Simulation summary

single Br atom inserted into amorphous Ti42Si8N50, in one cell, at the most stable site, with nearby atoms Ti 2.53, Ti 2.61, Ti 2.65, N 2.80, Ti 2.81 Å away
functional: r2SCAN
remark: a most stable site has a host atom moved to another place, and a lower one may have been missed; a learned potential made the glass
ν_min of the three Br modes (host fixed): 106 cm-1
frequency of the second-lowest of the three bromine vibrational modes with the host held fixed: 162 cm-1
ω_max of the three Br vibrational modes in the frozen-host approximation: 228 cm-1